Calculated properties

formula & symmetry & case & theory & result \\
\hline
WP6O9 & P63/mmc & - & the study of doping limits (r2SCAN, against HSE06's band edges) & Fermi-level limit for hole doping, measured upward from the top of the valence band 0.19 eV; n-type Fermi-level limit below E$_{C}$ 0.23 eV \\
rubidium niobate (RbNbO$_{3}$) & #221 & - & DFT (r2SCAN) & calculated minimum direct energy gap 2.38 eV \\
calcium pyroarsenate (Ca$_{2}$As$_{2}$O$_{7}$) & #92 & - & DFT (r2SCAN) & total magnetic moment per atom 0.0 μ_B/atom \\
CrRu$_{12}$Ge$_{10}$As & #143 & - & DFT (r2SCAN) & density 10.02 g/cc; decomposition energy ΔE$_{d}$ (compound minus competing phases) 75 meV atom⁻¹; energy of cohesion 5.23 eV/atom \\
ruthenium rhodium silicide (Ru$_{3}$RhSi$_{4}$) & #229 & H$_\text{i}$ center & DFT (r2SCAN) & H–host binding energy for a single guest atom -1.63 eV; excess volume of the cell with one added H atom over the pristine cell 4.1 Å3; Δμ$_{tot}$ of the cell upon incorporation of a single H atom 0.00 Bohr magnetons \\
Cs2PtI6 & Fm-3m & interstitial H & the study of a defect in HSE06 (with r2SCAN's lattice and size correction) & donor ionisation energy E$_{C}$ − E$_{D}$ calculated with HSE06 0.78 eV; acceptor transition level of the defect above the valence band maximum (HSE06) 0.63 eV; deepest defect level from the nearest band edge (HSE06) 0.63 eV; HSE06 ΔE$_{form}$(H_i, q = +1) at the top of the valence band with the chemical potential taken from H$_{2}$ gas 0.80 eV \\
Y$_{3}$Si$_{6}$N$_{11}$ & #100 & - & DFT (r2SCAN) & density 4.12 g/cc; decomposition energy ΔE$_{d}$ (compound minus competing phases) -44 meV atom⁻¹; energy of cohesion 6.19 eV/atom \\
Zr5Sn3 & P63/mcm & - & DFT (r2SCAN) & bulk modulus 111 GPa \\
Al$_{2}$(CN$_{2}$)$_{3}$ & #167 & - & hybrid DFT (HSE06) & calculated minimum direct energy gap 4.21 eV \\
titanium tantalum carbide (Ti$_{3}$TaC$_{4}$) & #139 & - & RPBE & RPBE adsorption energy of H -0.18 eV \\
Zr$_{2}$N$_{2}$Po & #11 & - & DFT (r2SCAN) & density 7.29 g/cc; energy of cohesion 6.17 eV/atom \\
Y5CSe4 & I4/m & - & DFT (r2SCAN) & bulk modulus 82 GPa \\
tantalum lead carbide (Ta$_{7}$Pb$_{2}$C$_{6}$) & #164 & - & DFT (r2SCAN) & density 13.63 g/cc; decomposition energy ΔE$_{d}$ (compound minus competing phases) 81 meV atom⁻¹; energy of cohesion 7.67 eV/atom; DOS at E$_{F}$ 0.29 per eV per atom \\
tantalum tungsten carbide (Ta$_{5}$W$_{2}$C$_{5}$) & #129 & - & DFT (r2SCAN) & E$_{form}$ -0.6 eV/atom \\
magnesium ditelluride (MgTe$_{2}$) & #61 & - & r2SCAN+rVV10 & total magnetic moment per atom 0.0 μ_B/atom \\
Ti14Ge3N12 & P-6m2 & - & DFT (r2SCAN) & total magnetic moment per atom 0.0 μ_B/atom \\
calcium rhodium hydride (CaRhH$_{3}$) & #221 & - & DFT (r2SCAN) & E$_{form}$ -0.7 eV/atom \\
europium titanium tungsten sulfide (EuTiW$_{17}$S$_{35}$) & #156 & - & hybrid DFT (HSE06) & calculated band gap 0.1 eV \\
ZnB12C2 & Imma & (101) surface & DFT (r2SCAN) & γ$_{surf}$ 1.8 J m-2 \\
Be$_{2}$SeS & #31 & - & hybrid DFT (HSE06) & calculated band gap 4.0 eV \\
barium chromium nitride (Ba$_{3}$CrN$_{3}$) & #176 & - & DFT (r2SCAN) & E$_{form}$ -0.9 eV/atom \\
ZrNiSb & Pnma & compare: mixture & DFT-PBEsol & volume V from the PBE functional revised for solids (PBEsol) 17.39 Å3/atom; E$_{f}$ (PBEsol) -0.707 eV/atom \\
K2InNbO5 & Ima2 & - & DFT (r2SCAN) & total magnetic moment per atom 0.0 μ_B/atom \\
WNi$_{6}$Sn intermetallic & #164 & - & DFT (r2SCAN) & volume per atom 12 Å3/atom \\
cesium protactinium oxide (CsPaO$_{3}$) & #221 & - & r2SCAN+rVV10 & density 7.94 g/cc; decomposition energy ΔE$_{d}$ (compound minus competing phases) -138 meV atom⁻¹; energy of cohesion 6.59 eV/atom \\
SbSeCl & #150 & - & r2SCAN+D4 & bulk modulus 12 GPa \\
In$_{5}$P$_{8}$S$_{5}$ & #5 & - & DD-RSH-CAM with spin-orbit coupling & calculated band gap 1.3 eV \\
copper magnesium nickel oxide (CuMg$_{15}$Ni$_{16}$O$_{32}$) & #139 & - & r2SCAN+U & modulus of rigidity 114 GPa; Young's modulus (Y) 285 GPa \\
orthorhombic lead zirconate (001) surface & - & - & DFT (r2SCAN) & γ$_{surf}$ 0.8 J m-2 \\
aluminum titanium nitride (AlTi$_{36}$N$_{40}$) & #99 & - & DFT (r2SCAN) & volume per atom 10 Å3/atom \\
BeSe & R3m & - & DFT (r2SCAN) & total magnetic moment per atom 0.0 μ_B/atom \\
Sc5Bi3 & P63/mcm & - & r2SCAN+rVV10 & modulus of rigidity 39 GPa; Young's modulus (Y) 99 GPa \\